[r2SCAN molecular dynamics] pristine Mo(110) after an uptake of 10.7 H atoms nm⁻², recoil ejection of MoH from the surface, whole MoH group kicked away from the surface along its normal, ligands shared with neighbours included, 10 Mo-Mo, 2 Mo-H and 2 H-Mo surface bonds, Mo 1.06 Å below the topmost atom, 0.84 nm² slab cell at 0 K (remark: not checked against measurements): residual outward E_k of escaped Mo (est., E_recoil = 8.915 eV) = 0.44 eV, residual outward E_k of escaped Mo (est., E_recoil = 12.37 eV) = 4.13 eV